Within ωB97M-V//ωB97X-D3(BJ), the gas-phase dissociative ionization e⁻ + Nb(NtBu)F2 → NbF2⁺ + NtBu + 2 e⁻ (remark: not checked against measurements) is found to have a thermodynamic energy threshold E<sub>thr</sub> at 0 K of 13.01 eV.
Br-atom loss on electron ionization of gaseous InF<sub>2</sub>Br (products: InF<sub>2</sub>⁺ + Br + 2 e⁻) was studied in PBE0-D3(BJ)//ωB97X-D3(BJ) (remark: not checked against measurements), where its thermodynamic energy threshold E<sub>thr</sub> at 0 K equals 12.12 eV.
Within CCSD(T)//ωB97X-D3(BJ), Mo⁻ production from gas-phase MoF by electron attachment with F atom loss (remark: not checked against measurements) is found to have a thermodynamic energy threshold E<sub>thr</sub> at 0 K of 4.07 eV.
the gas-phase dissociative electron attachment e⁻ + OSiMe3 → Si(O)Me2⁻ + CH3 (parent molecule: trimethylsiloxyl radical) was studied in PBE0-D3(BJ)//ωB97X-D3(BJ) (remark: not checked against measurements), where its thermodynamic energy threshold E<sub>thr</sub> at 0 K equals 0.78 eV.
Within r2SCAN-D4//ωB97X-D3(BJ), the electron-attachment-induced fragmentation of vapor-phase RuF2Cl into RuFCl⁻ and neutral F (remark: not checked against measurements) is found to have a thermodynamic energy threshold E<sub>thr</sub> at 0 K of 1.53 eV.
Within ωB97M-V//ωB97X-D3(BJ), electron-impact ion-pair formation from gas-phase CH<sub>2</sub>CHO yielding HCO⁺ and CH<sub>2</sub>⁻ (parent molecule: vinoxy radical) (remark: not checked against measurements) is found to have a thermodynamic energy threshold E<sub>thr</sub> at 0 K of 11.82 eV.
the gas-phase dissociative ionization e⁻ + ReO(NMe2) → Re(NMe2) + O⁺ + 2 e⁻ was studied in r2SCAN-D4//ωB97X-D3(BJ) (remark: not checked against measurements), where its thermodynamic energy threshold E<sub>thr</sub> at 0 K equals 21.09 eV.
Within CCSD(T)//ωB97X-D3(BJ), the dissociative attachment of a free electron to SiOI<sub>2</sub> (gas phase, products SiOI⁻ and I) (remark: not checked against measurements) is found to have a thermodynamic energy threshold E<sub>thr</sub> at 0 K of -0.72 eV.
dissociative ionization of gaseous Si<sub>2</sub>HCl<sub>5</sub> to SiCl<sub>3</sub>⁺ + SiHCl<sub>2</sub> + 2e⁻ by electron impact (parent molecule: pentachlorodisilane) was studied in CCSD(T)//ωB97X-D3(BJ) (remark: not checked against measurements), where its thermodynamic energy threshold E<sub>thr</sub> at 0 K equals 11.15 eV.
Within B2GP-PLYP-D3(BJ)//ωB97X-D3(BJ), the gas-phase dissociative ionization e⁻ + Ga(SiCl3)Cl2 → GaCl2 + SiCl3⁺ + 2 e⁻ (remark: not checked against measurements) is found to have a thermodynamic energy threshold E<sub>thr</sub> at 0 K of 10.72 eV.
the gas-phase ion-pair formation e⁻ + SiF4(PMe3) → SiF4⁻ + PMe3⁺ + e⁻ was studied in ωB97M-V//ωB97X-D3(BJ) (remark: not checked against measurements), where its thermodynamic energy threshold E<sub>thr</sub> at 0 K equals 8.35 eV.
Within CCSD(T)//ωB97X-D3(BJ), the gas-phase reaction e + OCH<sub>2</sub>CF<sub>3</sub> → CF<sub>3</sub>CHO + H⁺ + 2e (parent molecule: 2,2,2-trifluoroethoxyl radical) (remark: not checked against measurements) is found to have a thermodynamic energy threshold E<sub>thr</sub> at 0 K of 14.57 eV.
Within ωB97M-V//ωB97X-D3(BJ), Cl⁻ formation from gaseous CFClI by electron-induced ion-pair dissociation, leaving CFI⁺ (remark: not checked against measurements) is found to have a thermodynamic energy threshold E<sub>thr</sub> at 0 K of 8.46 eV.
Within ωB97M-V//ωB97X-D3(BJ), the BH(SiH<sub>3</sub>) + H⁻ channel of DEA to gaseous BH<sub>2</sub>(SiH<sub>3</sub>) (remark: not checked against measurements) is found to have a thermodynamic energy threshold E<sub>thr</sub> at 0 K of 3.57 eV.
the gas-phase dissociative electron attachment e⁻ + InMeI2 → InMeI⁻ + I was studied in r2SCAN-D4//ωB97X-D3(BJ) (remark: not checked against measurements), where its thermodynamic energy threshold E<sub>thr</sub> at 0 K equals 0.66 eV.
the polar dissociation of an isolated TaF<sub>5</sub>(CO) molecule to TaF<sub>5</sub>⁻ and CO⁺ by electron impact was studied in ωB97M-V//ωB97X-D3(BJ) (remark: not checked against measurements), where its thermodynamic energy threshold E<sub>thr</sub> at 0 K equals 13.40 eV.